{"formula": "aqueous [Ta(C5H8NO4)(OH)4(H2O)]", "case": "octahedral, singlet, ligand bound by 1 carboxyl O, protonated at amine N; ligand, in any protonation state: L-glutamate", "xc": "ωB97M-V/SMD//B3LYP-D4 with no outer waters", "HOMO energy [eV]": -10.091, "LUMO energy (may be a diffuse state) [eV]": 0.669, "implicit-solvent free energy of solvation [kJ mol⁻¹]": -266.5, "magnitude of the dipole moment [D]": 21.63}
{"formula": "dication [Sn(C2H8NO)2(OH)2]²⁺ in water", "case": "distorted seesaw, singlet, ligand bound by 2 alcohol OH, protonated at amine N ×2 and coordinated alcohol O ×2; ligand, in any protonation state: ethanolamine", "xc": "ωB97M-V/SMD//B3LYP-D4 with no outer waters", "HOMO energy [eV]": -9.268, "LUMO energy (may be a diffuse state) [eV]": 0.672, "implicit-solvent free energy of solvation [kJ mol⁻¹]": -787.4, "electric dipole moment with respect to the center of mass [D]": 13.96}
{"formula": "aqueous [Ca(NO3)(OH)(H2O)5]", "case": "distorted pentagonal bipyramidal, singlet, ligand bound by 1 O; ligand, in any protonation state: nitrate", "xc": "ωB97M-V/SMD//B3LYP-D4 with no outer waters", "HOMO energy [eV]": -9.973, "LUMO energy (may be a diffuse state) [eV]": 0.503, "implicit-solvent free energy of solvation [kJ mol⁻¹]": -160.5, "magnitude of the dipole moment [D]": 9.28}
{"formula": "[Ca(C10H12N2O8)(H2O)2]²⁻ anion in water", "case": "dodecahedral, singlet, ligand bound by 2 amine N and 4 carboxyl O; ligand, in any protonation state: ethylenediaminetetraacetate", "xc": "ωB97M-V/SMD//B3LYP-D4 with no outer waters", "HOMO energy [eV]": -8.990, "LUMO energy (may be a diffuse state) [eV]": 0.753, "implicit-solvent free energy of solvation [kJ mol⁻¹]": -774.6, "electric dipole moment with respect to the center of mass [D]": 4.44}
{"formula": "aqueous [Bi(SO4)(OH)(H2O)5]", "case": "distorted pentagonal bipyramidal, singlet, ligand bound by 1 sulfuryl O; ligand, in any protonation state: sulfate", "xc": "ωB97M-V/SMD//B3LYP-D4 with no outer waters", "HOMO energy [eV]": -9.977, "LUMO energy (may be a diffuse state) [eV]": 0.615, "implicit-solvent free energy of solvation [kJ mol⁻¹]": -323.9, "magnitude of the dipole moment [D]": 25.10}
{"formula": "water-solvated [Ru(C2H4NO2)2(H2O)2] complex", "case": "octahedral, singlet, ligand bound by 2 amine N and 2 carboxyl O; ligand, in any protonation state: glycinate", "xc": "ωB97M-V/SMD//B3LYP-D4 with no outer waters", "HOMO energy [eV]": -7.423, "LUMO energy (may be a diffuse state) [eV]": 0.643, "implicit-solvent free energy of solvation [kJ mol⁻¹]": -261.1, "magnitude of the dipole moment [D]": 21.65}
{"formula": "water-solvated [ReO2(C6H6O7)(OH)(H2O)] complex", "case": "distorted octahedral, singlet, ligand bound by 1 alcohol O and 1 carboxyl O, protonated at carboxyl O ×2; ligand, in any protonation state: citrate", "xc": "ωB97M-V/SMD//B3LYP-D4 with no outer waters", "HOMO energy [eV]": -10.458, "LUMO energy (may be a diffuse state) [eV]": -1.065, "implicit-solvent free energy of solvation [kJ mol⁻¹]": -147.0, "magnitude of the dipole moment [D]": 9.70}
{"formula": "[Ti(C2H3O2)2(OH)3]⁻ in aqueous solution", "case": "distorted octahedral, singlet, ligand bound by 3 carboxyl O; ligand, in any protonation state: acetate", "xc": "ωB97M-V/SMD//B3LYP-D4 with no outer waters", "HOMO energy [eV]": -10.182, "LUMO energy (may be a diffuse state) [eV]": 0.639, "implicit-solvent free energy of solvation [kJ mol⁻¹]": -270.2, "electric dipole moment with respect to the center of mass [D]": 8.65}
{"formula": "[Ba(HO2)(H2O)8]⁺(aq)", "case": "capped square antiprismatic, singlet, ligand bound by 1 OH, protonated at coordinated O; ligand, in any protonation state: peroxide", "xc": "ωB97M-V/SMD//B3LYP-D4 with no outer waters", "HOMO energy [eV]": -9.022, "LUMO energy (may be a diffuse state) [eV]": 0.281, "implicit-solvent free energy of solvation [kJ mol⁻¹]": -380.8, "electric dipole moment with respect to the center of mass [D]": 18.76}
{"formula": "aqueous [Ge(C3H4O3)(OH)3]⁻", "case": "trigonal bipyramidal, singlet, ligand bound by 1 alcohol O and 1 carboxyl O; ligand, in any protonation state: L-lactate", "xc": "ωB97M-V/SMD//B3LYP-D4 with no outer waters", "HOMO energy [eV]": -9.898, "LUMO energy (may be a diffuse state) [eV]": 0.762, "implicit-solvent free energy of solvation [kJ mol⁻¹]": -268.3, "electric dipole moment with respect to the center of mass [D]": 5.09}
{"formula": "[La(C2H3O2)(OH)(H2O)7]⁺(aq)", "case": "capped square antiprismatic, singlet, ligand bound by 1 carboxyl O; ligand, in any protonation state: acetate", "xc": "ωB97M-V/SMD//B3LYP-D4 with no outer waters", "HOMO energy [eV]": -10.239, "LUMO energy (may be a diffuse state) [eV]": 0.396, "implicit-solvent free energy of solvation [kJ mol⁻¹]": -384.1, "electric dipole moment with respect to the center of mass [D]": 5.85}
{"formula": "dication [Ce(O2)(H2O)7]²⁺ in water", "case": "distorted tricapped trigonal prismatic, singlet, ligand bound by 2 O; ligand, in any protonation state: peroxide", "xc": "ωB97M-V/SMD//B3LYP-D4 with no outer waters", "HOMO energy [eV]": -9.273, "LUMO energy (may be a diffuse state) [eV]": -1.181, "implicit-solvent free energy of solvation [kJ mol⁻¹]": -1035.4, "electric dipole moment with respect to the center of mass [D]": 20.14}
{"formula": "aqueous [Sb(H2PO4)(OH)5]⁻", "case": "octahedral, singlet, ligand bound by 1 phosphoryl O, protonated at phosphoryl O ×2; ligand, in any protonation state: phosphate", "xc": "ωB97M-V/SMD//B3LYP-D4 with no outer waters", "HOMO energy [eV]": -10.864, "LUMO energy (may be a diffuse state) [eV]": 0.229, "implicit-solvent free energy of solvation [kJ mol⁻¹]": -311.7, "electric dipole moment with respect to the center of mass [D]": 15.08}
{"formula": "dication [Au(C2H8N2)(OH)(H2O)]²⁺ in water", "case": "square planar, singlet, ligand bound by 2 amine N; ligand, in any protonation state: ethylenediamine", "xc": "ωB97M-V/SMD//B3LYP-D4 with no outer waters", "HOMO energy [eV]": -11.152, "LUMO energy (may be a diffuse state) [eV]": -1.373, "implicit-solvent free energy of solvation [kJ mol⁻¹]": -941.7, "electric dipole moment with respect to the center of mass [D]": 9.19}